First-principles data

Crystal, Space group, Case, Method, Result
Al3PSb2, I-4m2, -, LDA, mh* (harmonic average over directions) 0.212 m_e
InAl2BN4, P-42m, +1% strain applied along the [001] axis, GLLB-SC, effective mass of electrons 0.28 m_e